Computed values

In₃GaSe₄ (P2₁/m) was studied in PBE+D3(BJ), where its lattice constant a equals 6.879 Å, its lattice constant b equals 3.959 Å, its lattice constant c equals 16.57 Å, its density equals 5.373 g/cm³, its mean distance to the nearest neighbour equals 2.588 Å and its β of the conventional cell equals 90.11 °.